{"formula": "supported Pd_6 cluster on 1L PtSe2 (1T polytype)", "case": "lowest heaped or upright form", "xc": "r2SCAN+rVV10", "minimum intra-cluster Pd-Pd bond length [angstrom]": 2.57, "nearest-neighbour distance to surface Se [angstrom]": 2.42, "sum of the Bader charges of the cluster atoms [e]": 0.18, "μ_spin(cluster), Hirshfeld [μ_B]": 0.0, "adhesion energy of the cluster to the support, without cluster relaxation energy (positive = attractive) [eV]": 6.84}
{"formula": "Al(CH2CHCH2)I2 surface species on a Ni2Al3(10-11) slab with aluminum termination", "xc": "detailed balance with unit sticking on RPBE//rev-vdW-DF2", "remark": "the same calculation in rev-vdW-DF2 missed its lab check on binding energies", "log10 of the thermal desorption rate constant k_des in s⁻¹ at 200 °C": -1.2, "log10 of the thermal desorption rate constant k_des in s⁻¹ at 300 °C": 2.4, "log10 of the thermal desorption rate constant k_des in s⁻¹ at 400 °C": 4.9}
{"formula": "surface reaction Co(CH2CHCH2)(CO)3(a) → Co(CO)3(a) + CH2CHCH2(a) on Si-terminated CoSi2(111) with I preadsorbed at 6.1 atoms nm⁻²", "case": "1.49 nm² cell", "xc": "harmonic transition-state theory on r2SCAN+rVV10//rev-vdW-DF2", "remark": "the same calculation in rev-vdW-DF2 missed its lab check on clean surfaces' barriers; the barrier may be far too high, as the path may not begin at the reactant's lowest pose; the layer rearranges into a higher form than its reference, and a lower one may exist; the search may have missed a lower arrangement of the layer; a lower path may have been missed; may be too fast, as any rise to the separated fragments isn't counted", "log10 k_f(200 °C) in s⁻¹": -2.2, "log10 k_f(300 °C) in s⁻¹": 0.2, "log10 k_f(400 °C) in s⁻¹": 1.9, "log10 of the unblocked reaction probability per gas-surface encounter at 300 °C (no blocking by the layer)": -12.9}
{"formula": "amorphous phase of In-Ga-Zn-O with 1:4:1 cation stoichiometry", "case": "O atom (neighbours Ga at 1.91 Å (which has 5 O), In at 2.06 Å (5 O), In at 2.15 Å (5 O); 3.54 Å from the defect) at an O vacancy (charge 0; the missing O was bonded to 1 In, 2 Ga and 1 Zn; nearest metals Ga at 1.5 Å, Zn at 1.8 Å, In at 2.3 Å, Ga at 2.8 Å and Zn at 3.1 Å), 1 eV broadening, energy scale calibrated to ZnO's measured peak", "xc": "LAK with a full core hole on r2SCAN geometries", "remark": "not checked against measurements; a learned potential made the glass", "σ_peak (O K-edge absorption, 1st of 2 peaks) [Mb]": 0.75, "absolute height of the 2nd of 2 peaks in the oxygen K-edge absorption spectrum [Mb]": 0.80}
{"formula": "HfO2/SiO2/Si0.75Ge0.25(001) (channel strained to Si)", "case": "Si atom (bonded to 1 H at 1.48 Å and 3 Si at 2.32 to 2.35 Å; bonded to the added H; 4.7 Å into the Si0.75Ge0.25 from the Si0.75Ge0.25/SiO2 interface at the channel's upper face) at N on Si's site with added H (charge 0; 3.2 Å into the Si0.75Ge0.25 from the Si0.75Ge0.25/SiO2 interface at the channel's upper face) in a stack", "xc": "PBEsol ΔSCF on HSE06 geometries", "remark": "atoms' shifts narrowly missed their lab check; one small model of the interface; the alloy is an ordered stand-in; the frozen core made Si's shifts 12% too large in test molecules", "ΔBE(Si 2p) vs. the interior average of defect-free Si0.75Ge0.25 [eV]": -0.18, "Si 2p ΔBE (initial-state part, ref. mean BE inside Si0.75Ge0.25 without the defect) [eV]": -0.39, "screening part of ΔBE(Si 2p) vs. avg. BE inside defect-free Si0.75Ge0.25 [eV]": 0.21}
{"formula": "HfSiO4", "sg": "I41/amd", "case": "P on Si's site next to Si on Hf's site, charge +1, Cs symmetry, local vibrational mode: the 2nd highest of 2", "xc": "RPBE at r2SCAN's lattice", "remark": "its lab check passed, but had no case like this; the structure may be metastable in r2SCAN; may lie within the host's longitudinal optical band", "harmonic frequency [cm⁻¹]": 1130}
{"formula": "IrSi", "sg": "Pnma", "case": "interstitial Cl, another low site, Cl next to 2 Si and 3 Ir, host Si displaced off the lattice sites, 0.74 Å from the nearest ideal Si site", "xc": "r2SCAN+rVV10 on rescaled r2SCAN geometries", "remark": "not checked against measurements; the small cell strains the interstitial, raising its energy", "energy above the r2SCAN most stable configuration, Cl neighboured by 1 Si and 3 Ir with host Si shifted from its lattice positions, ZPE not included [eV]": 0.07}
{"formula": "gaseous NbF4", "case": "name: niobium tetrafluoride", "xc": "binary-encounter-Bethe (BEB) theory on G0W0 levels//ωB97X-D3(BJ)", "remark": "not checked against measurements", "peak value of the total electron ionisation cross-section Q_ion [Å²]": 8.84, "electron kinetic energy at the ionisation cross-section peak (E_peak) [eV]": 112}
{"formula": "bulk LaCl3", "sg": "P63/m", "case": "etch reaction LaCl3(s) + 3 HNMe2(g) → La(NMe2)3(g) + 3 HCl(g)", "xc": "rev-vdW-DF2//r2SCAN+rVV10", "remark": "only r2SCAN+rVV10 has a lab check's verdict", "overall reaction energy, normalized per atom removed [eV]": 7.30}
{"formula": "CH3N(CH3)CHC(CH3)O* → N(CH3)2* + CH3C(CH)O* on the Al/Cu-terminated η2-CuAl(001) surface, indexed with b < c < a", "xc": "r2SCAN+rVV10//rev-vdW-DF2", "remark": "the same calculation in rev-vdW-DF2 missed its lab check", "transition-state energy relative to the adsorbed reactant [eV]": 0.73}
{"formula": "cubic gallium arsenide", "case": "arsenic-zinc pair (As_Ga–Zn_Ga), charge -1, atom: Zn with 4 As at 2.43 to 2.46 Å, part of the defect", "xc": "HSE06 ΔSCF on r2SCAN geometries", "remark": "such values missed their lab check, which had only other elements; one k-point can split like atoms by about 0.3 eV", "ΔE_B(Zn 2p) relative to Zn_Ga (q = -1) [eV]": 0.09}
{"formula": "WO3 (tungsten trioxide)", "sg": "P21/c, no. 14", "case": "bromine atom occupying an oxygen lattice site (Br_O), on the 4e site with 2 W neighbours at a mean 1.97 Å", "xc": "r2SCAN with HSE06 band edges", "remark": "a charge may not be stable; an unsure finite-size correction; the host's gap is unsure; this method missed its lab check", "transition level ε(5+/3+) measured from the VBM [eV]": 1.13, "transition level ε(5+/3+) measured down from the CBM [eV]": 1.97}
{"formula": "4H-SiC (P63mc) with Tl on 1.56% of the Si sites (7.6×10²⁰ cm⁻³)", "case": "periodic array of neutral dopants, site beside 4 C (hexagonal), at the undoped r2SCAN lattice, site symmetry 3m, no spin-orbit coupling", "xc": "r2SCAN meta-GGA", "remark": "not checked against measurements; another form is close in energy, and other methods may prefer it; its carriers are neither clearly free nor bound", "shift upon doping of the lowest component of the split minority-spin CBM [eV]": 0.011, "spectral weight of the lowest minority-spin CBM-derived level [%]": 28, "energy of the second-lowest minority-spin CBM-derived level relative to the undoped CBM [eV]": 0.064, "spectral weight of the second-lowest-energy component of the split conduction band minimum in the minority-spin channel [%]": 58}
{"formula": "amorphous In-Ga-Zn oxide (In:Ga:Zn = 4:2:3)", "case": "In atom (with a share of the trapped electrons; neighbours O at 2.10, 2.22, 2.24, 2.37 and 2.45 Å; nearest metal In at 2.82 Å; 2.13 Å from the defect) at an O vacancy holding one H (charge -1; as H on metal; the missing O was bonded to 2 In and 2 Zn; nearest metals In at 1.7 Å, In at 2.1 Å, Zn at 2.3 Å, Zn at 2.3 Å and In at 3.2 Å)", "xc": "HSE06 ΔSCF on r2SCAN geometries", "remark": "not checked against measurements; a learned potential made the glass; metals trap two of the electrons, and in HSE06 such forms are almost never as stable as charge +1; without the cell's charged background, about 0.2 eV higher per unit of positive charge", "In 3d XPS binding energy shift vs. the mean over In atoms in the defect-free film [eV]": -0.26}
{"formula": "interstitial H in amorphous In-Ga-Mg-O with an In:Ga:Mg atomic ratio of 1:1:1", "xc": "DD-PBE0", "remark": "a learned potential made the glass; not checked against measurements", "width (standard deviation) of the distribution of (+1/-1) transition levels over sites (charge -1 limited to the hydride form) [eV]": 0.17}
{"formula": "gas-phase ligand exchange Sc(Me-amd)Cp2 + SiH3N(CH3)2 → Sc(N(CH3)2)Cp2 + SiH3N(C(CH3)(NCH3))(CH3)", "case": "Me-amd: N,N'-dimethylacetamidinate", "xc": "PBE0-D3(BJ)//ωB97X-D3(BJ)", "remark": "not checked against measurements", "H(TS) − ΣH(isolated starting reactants) at 298 K for step 1 of 2 on the singlet path [kJ mol⁻¹]": 43.1}